First-principles data

Ta$_{2}$Ti$_{2}$S$_{6}$TeSe in Cm, No. 8 / r2SCAN / mean distance from the Ti site to its first shell of neighbours 2.616 Å
Ti$_{2}$NiAs in P2$_{1}$/m, No. 11 / r2SCAN / mean distance from the Ti site to its first shell of neighbours 2.749 Å
Ti5Pt in C2/m / PBEsol / mean distance from the Ti site to its first shell of neighbours 2.909 Å
Ta2TiWN2 in P21/m / r2SCAN / mean distance from the Ti site to its first shell of neighbours 2.180 Å
Ti$_{4}$Te$_{5}$S in C2/m, No. 12, at the lattice parameters of Zr$_{4}$Te$_{5}$S / r2SCAN (remark: doubtful: the result may have an error that comes from the set-up or the analysis) / mean distance from the Ti site to its first shell of neighbours 2.739 Å